Computed values

PET-MAD-S 1.6 (machine-learned potential) predicts that NbVSe5 [P4/nmm] has a mean atomic volume of 28.9 A^3/atom.

DFT-HSE06 predicts that Ba2UZnO6 [Fm-3m] (+4.5% biaxial strain in the (001) plane) has a calculated min. direct gap of 3.569 eV.